{"formula": "La3YTa2Nb2O16", "sg": "C2", "xc": "PBEsol", "energy of mixing from La2TaNbO8 and Y2TaNbO8 in the C2 structure [meV/atom]": 8.192, "hole mass (harmonic mean over directions) [m_e]": 2.012}